Calculations on an N atom (in C4H11GaN2; bonded to 2 C and Ga; accepting an H bond from O; one of 2 alike) of the adsorbed product of the step O-Ga(NMe2)2* + H → O-Ga(NMe2)(NMeCH2)* + H2 (earlier: Ga(NMe2)3 monomer binds at O-H and loses NMe2 as HNMe2) on α-cristobalite SiO2(101) surface with 4.9 single silanol groups per nm² (adsorbed at an areal density of 0.61/nm²) with r2SCAN ΔSCF on r2SCAN+rVV10 geometries (remark: its lab check passed, but had no case like this; the product may have lower forms) yield a N 1s core-level binding energy (CLBE, from the surface's pre-adsorption vacuum level, aligned to one measured peak) of 404.26 eV. Calculations on a surface N atom (bonded to 5 Ti, and to Al of the adsorbate; level with the adsorbate-free surface's top heavy atom) beside the adsorbed product of the step AlCl3 → AlCl2* + Cl* on pristine TiN(100) (adsorbed at an areal density of 0.86/nm²) with PBEsol ΔSCF on r2SCAN+rVV10 geometries (remark: its lab check passed, but had no case like this; the product may have lower forms) yield a N 1s core-level binding energy relative to EF (calibrated against one experimental peak) of 397.23 eV and a ΔEB(N 1s) relative to the substrate line of -0.21 eV.